formula & system & theory & remark & result \\
\hline
surface reaction Al(CH$_3$)$_2$Cl(a) → Al(CH$_3$)Cl(a) + CH$_3$(a) on Al-terminated θ-CuAl$_2$(001) in the presence of preadsorbed Cu (21.9 atoms nm⁻²) & surface cell area 1.46 nm² & harmonic transition-state theory on r2SCAN+rVV10//rev-vdW-DF2 & the same calculation in rev-vdW-DF2 missed its lab check on clean surfaces' barriers; the layer has a lower arrangement that the search missed; the barrier may be too high, as the path starts above the reactants' lowest state; the surface itself rearranges; counts from the reactant's rearranged layer; the top may be too high, as its layer is in a higher form than the reactant's; the layer is metastable; may be too fast, as any rise to the separated fragments isn't counted & reactive sticking coefficient at 300 °C (log10) 0.0 \\
a-InGaZnO$_4$ (low density, 4.75 g/cc) & Zn atom (bonded to 4 O; to 5 O without the defect; 2.53 Å from the defect) at interstitial H (charge -1; as a hydroxyl; nearest metals In at 2.5 Å, Zn at 2.5 Å, In at 2.8 Å, Ga at 2.9 Å and In at 3.0 Å) & LAK on r2SCAN geometries & such values missed their lab check; a learned potential made the glass; metals trap two of the electrons, and in HSE06 such forms are almost never as stable as charge +1 & ⁶⁷Zn quadrupole coupling constant (C_Q) -21.3 MHz \\